Simulation summary

r2SCAN+rVV10 gives monoclinic ZnSnN2 (space group Pm) (remark: doubtful: it includes the strain energy of another functional's geometry) an energy relative to the ordered Pna21 structure of 57.38 meV atom⁻¹.